DFT (r2SCAN) predicts that Hf1 Mg1 O6 Sc1 Ti1 in R3, no. 146 has a net magnetic moment of 0.00 μB/atom.